When a C atom (bonded to 2 O and C, and to O of the surface) of intact adsorbed acetic acid on bare α-Al2O3(1-102) (coverage 0.82 per nm²) is calculated with r²SCAN ΔSCF on r²SCAN+rVV10 geometries (remark: not checked against measurements; at best metastable, as a reacted form is lower), the C 1s core-electron binding energy shift (ΔCEBE) relative to C bound to 2 O and C in an isolated AcOH molecule is -0.35 eV, the initial-state C 1s CLS vs. C with 2 O and one C as nearest neighbors in AcOH vapor is 1.49 eV and the relaxation contribution to the C 1s chemical shift, referenced to carbon bonded to 2 O and one C in the free AcOH molecule is -1.84 eV.

When a C atom (in a molecule with no bond to the surface; bonded to O and 3 C; C-O 1.43 Å, C-C 1.52 to 1.53 Å; one of 3 alike) of intact adsorbed Hf(OtBu)4 on β-Si3N4(0001) (6.0 NH2/nm², 6.0 NH/nm²) (coverage 0.67 per nm²) is calculated with r²SCAN ΔSCF on r²SCAN+rVV10 geometries (remark: not checked against measurements), the core-level C 1s binding-energy shift (relative to C bonded to O and 3 C in gaseous Hf(OtBu)4) is -0.67 eV, the initial-state part of the C 1s shift (relative to C bonded to O and 3 C in gaseous Hf(OtBu)4) is 0.10 eV and the final-state (screening) part of the C 1s shift (relative to C bonded to O and 3 C in gaseous Hf(OtBu)4) is -0.77 eV.

When a C atom (in a molecule with no bond to the surface; bonded to 2 H and 2 C; one of 2 alike) of intact adsorbed BuNH2 on (101) face of alpha-cristobalite SiO2 with 2.4 O-bound trimethylsilyl groups and 2.4 OH groups per square nanometre (coverage 0.61 per nm²) is calculated with PBEsol ΔSCF on r²SCAN+rVV10 geometries (remark: not checked against measurements; one of several forms of this termination), the core-level C 1s binding-energy shift (relative to C bonded to 2 H and 2 C in gaseous BuNH2, a mean over 2 such atoms) is -0.86 eV.

We ran PBEsol ΔSCF on r²SCAN+rVV10 geometries on a C atom (in C2H3O2; bonded to 3 H and C) of the adsorbed product of the step OH* + AcOH → OAc* + H2O on hydroxylated (001) surface of anatase TiO2 with 4.7 terminal OH groups per nm² (coverage 0.78 per nm²) (remark: not checked against measurements; the real surface's full reconstruction is left out; the product may have lower forms) and found that its C 1s core-electron binding energy shift (ΔCEBE) relative to C bound to 3 H and C in an isolated AcOH molecule is -1.12 eV.

We ran r²SCAN ΔSCF on r²SCAN+rVV10 geometries on a C atom (bonded to H and 2 C; one of 3 alike) of intact adsorbed MgCp2 on fluorinated monoclinic HfO2(-111), with 18.3 F per nm² (coverage 0.76 per nm²) (remark: not checked against measurements; the surface is metastable, as it has a lower form; partly dissociated, with a bond stretched by over 18%; a bond of the surface opens; less sure, as electrons probably drifted into a level that the hole pulls down) and found that its C 1s XPS chemical shift vs. C bonded to H, 2 C and Mg in gaseous Cp2Mg is 1.06 eV and its core-hole screening (final-state) term of the C 1s shift relative to C bonded to H, 2 C and Mg in gaseous bis(cyclopentadienyl)magnesium is -1.18 eV.

We ran r²SCAN ΔSCF on r²SCAN+rVV10 geometries on a C atom (in C4H12NSi; bonded to 3 H and Si) of reacted SiMe3(NMe2) (split into C4H12NSi (on Ta), CH2 (on Ta) and H (on Ta)) on bare θ-TaN(0001), ending in Ta (coverage 1.12 per nm²) (remark: not checked against measurements; the surface is metastable, as it has a lower form; other products may be lower) and found that its core-level C 1s binding-energy shift (relative to C bonded to 3 H and Si in gaseous SiMe3(NMe2), after adding the adsorbate-free surface's work function) is -0.50 eV, its initial-state contribution to ΔEB(C 1s), referred to the vacuum level by adding the adsorbate-free slab's work function, relative to the C site with one Si and 3 H neighbors in (CH3)3SiN(CH3)2(g) is 1.81 eV and its final-state contribution to the C 1s core-level shift relative to C bonded to 3 H and Si in gas-phase SiMe3(NMe2) (work function of the adsorbate-free surface added) is -2.31 eV.

When a C atom (in C2H6In; bonded to 3 H and In; one of 2 alike) of the adsorbed product of the step O-H* + InMe3 → O-InMe2* + CH4 on hydroxylated hexagonal La2O3(0001) (10.0 OH/nm²) (coverage 0.83 per nm²) is calculated with r²SCAN ΔSCF on r²SCAN+rVV10 geometries (remark: not checked against measurements; one of several forms of this termination; the surface is metastable, as it has a lower form; the product may have lower forms; a little less sure, as it converged slowly), the C 1s core-level shift (CLS) referenced to C with 3 H and one In as bonded neighbors in the free TMIn molecule is -1.35 eV and the screening contribution to the C 1s binding-energy shift relative to C bonded to 3 H and In in trimethylindium vapour is -1.02 eV.

When a C atom (in C6H17N2OZr; bonded to 3 H and N; one of 2 alike) of the adsorbed product of the step O-Zr(NEtMe)3* + H2O → O-Zr(NEtMe)2(OH)* + HNEtMe (earlier: Zr(NEtMe)4 binds at O-H and loses NEtMe as HNEtMe) on amorphous InGaZnO4 surface with OH at an areal density of 6.9 nm⁻² (coverage 0.86 per nm²) is calculated with HSE06 ΔSCF on r²SCAN+rVV10 geometries (remark: not checked against measurements; one small patch, and a learned potential made the glass; the surface is metastable, as it has a lower form; the product may have lower forms), the carbon 1s core-level binding-energy shift relative to gas-phase TEMAZ C bonded to 3 H and N, averaged over 4 atoms is -0.24 eV.

When a C-on-Si antisite paired with Ti replacing Si in 4H-silicon carbide (4H polytype, charge 0, on the Si site with 4 C at 1.88 to 1.89 Å, atom: C with 4 C at 1.63 to 1.69 Å, part of the defect) is calculated with PBEsol ΔSCF on r²SCAN geometries (remark: such values missed their lab check), the ΔEB(C 1s) relative to the perfect-crystal C site average is 3.22 eV.

We ran PBEsol ΔSCF on r²SCAN geometries on Be at a substitutional site in diamond (carbon) (charge -2, atom: C with 3 C at 1.51 Å and 1 Be at 1.64 Å, 1.6 Å from the defect) (remark: such values missed their lab check; one k-point can split like atoms by about 0.3 eV) and found that its binding-energy shift of the C 1s photoemission peak from its position in the defect-free material is -4.12 eV.

When a C atom (in C5H7O2; bonded to 3 H and C; one of 2 alike) of reacted acetylacetone (enol) (split into C5H7O2 (on Zr) and H (on O)) on OH-terminated m-ZrO2(-111) (4.5 bridging OH nm⁻²) (coverage 0.75 per nm²) is calculated with HSE06 ΔSCF on r²SCAN+rVV10 geometries (remark: not checked against measurements; other products may be lower), the core-level C 1s binding-energy shift relative to C bonded to 3 H and C in gaseous Hacac, a mean over 2 such atoms is -1.18 eV.

When a C atom (bonded to H and 2 C; one of 3 alike) of intact adsorbed pyridine on bare NiAl(110) surface (coverage 1.08 per nm²) is calculated with r²SCAN ΔSCF on r²SCAN+rVV10 geometries (remark: not checked against measurements; a charge-transfer final state, so the main line may lie higher), the core-level C 1s binding-energy shift (relative to C bonded to H and 2 C in gaseous pyridine, a mean over 3 such atoms, after adding the adsorbate-free surface's work function) is -0.87 eV and the final-state (screening) part of the C 1s shift (relative to C bonded to H and 2 C in gaseous pyridine, a mean over 3 such atoms, after adding the adsorbate-free surface's work function) is -2.61 eV.

When a C atom (bonded to H and 2 C, and to Ti of the surface; C-C 1.36 to 1.48 Å, C-surface Ti 2.74 Å; one of 2 alike) of intact adsorbed pyridine on bare TiN(100) (coverage 0.86 per nm²) is calculated with RPBE ΔSCF on r²SCAN+rVV10 geometries (remark: not checked against measurements), the core-level C 1s binding-energy shift (relative to C bonded to H and 2 C in gaseous pyridine, the lower in binding energy of 2 such, after adding the adsorbate-free surface's work function) is -3.61 eV.

When a C atom (bonded to 1 C at 1.66 Å and 3 Si at 1.91 to 1.94 Å; bonded to the added C; 6.4 Å into the 4H-SiC from the interface at the Si face (0001) of 4H-SiC) at C on Si's site (charge 0; 5.8 Å into the 4H-SiC from the interface at the Si face (0001) of 4H-SiC) in a stack of SiO2 on the polar faces of 4H-SiC is calculated with r²SCAN ΔSCF on HSE06 geometries (remark: atoms' shifts narrowly missed their lab check; one small model of the interface), the defect-induced shift in the C 1s binding energy of the same atom is 0.65 eV.

We ran PBEsol ΔSCF on r²SCAN+rVV10 geometries on a C atom (in C2H3O2; bonded to 3 H and C) of reacted acetic acid (split into C2H3O2 (on Al) and H (on O)) on OH-terminated AlN(0001) with H2O replacing OH on one in four of the top Al atoms (coverage 1.00 per nm²) (remark: not checked against measurements; the slab has an unscreened polarization field; the surface is metastable, as it has a lower form; other products may be lower) and found that its C 1s core-electron binding energy shift (ΔCEBE) relative to C bound to 3 H and C in an isolated AcOH molecule is -1.57 eV.

We ran r²SCAN ΔSCF on r²SCAN+rVV10 geometries on a C atom (bonded to 3 C) of intact adsorbed (1,5-cyclooctadiene)(ethylcyclopentadienyl)iridium on pristine Ir(111) (coverage 0.63 per nm²) (remark: not checked against measurements; partly dissociated, with a bond stretched by over 18%; a charge-transfer final state, so the main line may lie higher) and found that its core-level C 1s binding-energy shift (relative to C bonded to 3 C and Ir in gaseous Ir(EtCp)(cod), after adding the adsorbate-free surface's work function) is -1.31 eV and its final-state (screening) part of the C 1s shift (relative to C bonded to 3 C and Ir in gaseous Ir(EtCp)(cod), after adding the adsorbate-free surface's work function) is -2.60 eV.

We ran RPBE ΔSCF on r²SCAN+rVV10 geometries on a C atom (bonded to 3 H and C; one of 9 alike) of intact adsorbed Ta(NtBu)(NEt2)3 on clean NiSi(010) (Pnma setting, b the shortest axis) (coverage 0.44 per nm²) (remark: not checked against measurements; the thin slab distorts; the surface is metastable, as it has a lower form) and found that its core-level C 1s binding-energy shift (relative to C bonded to 3 H and C in gaseous Ta(NtBu)(NEt2)3, a mean over 9 such atoms, after adding the adsorbate-free surface's work function) is 0.30 eV.

We ran PBEsol ΔSCF on r²SCAN+rVV10 geometries on a C atom (in C5MoO5; bonded to O and Mo, and to Cu of the surface; one of 4 alike) of reacted Mo(CO)6 (split into C5MoO5 (on Cu) and CO (on Cu)) on pristine Cu(100) (coverage 0.99 per nm²) (remark: not checked against measurements; other products may be lower) and found that its C 1s core-level shift (work function of the adsorbate-free surface added) with respect to C bound to O and Mo in gaseous molybdenum hexacarbonyl is -2.69 eV.

When a C atom (bonded to H and 2 C, and to Ru of the surface; one of 4 alike) of intact adsorbed HfCp2Cl2 on bare Ru(0001) (coverage 0.99 per nm²) is calculated with RPBE ΔSCF on r²SCAN+rVV10 geometries (remark: not checked against measurements; partly dissociated, with a bond stretched by over 18%), the core-level C 1s binding-energy shift (relative to C bonded to H, 2 C and Hf in gaseous HfCp2Cl2, after adding the adsorbate-free surface's work function) is -1.37 eV.

We ran PBEsol ΔSCF on r²SCAN+rVV10 geometries on a C atom (bonded to 3 H and C; C-C 1.52 Å) of intact adsorbed Ru(EtCp)2 on pristine Mo(110) (coverage 0.89 per nm²) (remark: not checked against measurements; partly dissociated, with a bond stretched by over 18%) and found that its core-level C 1s binding-energy shift (relative to C bonded to 3 H and C in gaseous Ru(EtCp)2, after adding the adsorbate-free surface's work function) is -0.70 eV.

When a C atom (bonded to O, and to O and Zn of the surface) of intact adsorbed CO on hydroxylated wurtzite ZnO(0001) surface with 5.6 OH per nm² in bridge sites (coverage 0.92 per nm²) is calculated with PBEsol ΔSCF on r²SCAN+rVV10 geometries (remark: not checked against measurements; the slab has an unscreened polarization field; a bond of the surface opens), the EB(C 1s) − EB(C 1s, C bonded to O in CO gas) is -6.27 eV.

We ran PBEsol ΔSCF on r²SCAN+rVV10 geometries on a C atom (in C2H5; bonded to 3 H and C; one of 2 alike) of the adsorbed product of the step ZnEt* → Zn* + Et* (earlier: ZnEt2 dissociates at its bond to Et) on pristine Al(111) (coverage 0.91 per nm²) (remark: not checked against measurements; the product may have lower forms) and found that its ΔBE (C 1s, adsorbate-free surface WF added) vs. C bonded to 3 H and C in DEZn gas is -1.79 eV.

When a C atom (in a molecule with no bond to the surface; bonded to H, 2 C and Hf; one of 5 alike) of intact adsorbed HfCp(NMe2)3 on silicon (100) surface (2×1) whose dimers each carry one hydrogen atom and one OH group, with all the groups on the same side of the row (coverage 0.85 per nm²) is calculated with r²SCAN ΔSCF on r²SCAN+rVV10 geometries (remark: not checked against measurements; the surface is metastable, as it has a lower form), the C 1s CLS (zero at C attached to H, 2 C and Hf in gas-phase Hf(C5H5)(NMe2)3) is -0.23 eV, the initial-state part of the C 1s shift (relative to C bonded to H, 2 C and Hf in gaseous HfCp(NMe2)3) is 0.69 eV and the C 1s final-state (relaxation) shift relative to C bonded to H, 2 C and Hf in gas-phase CpHf(NMe2)3 is -0.92 eV.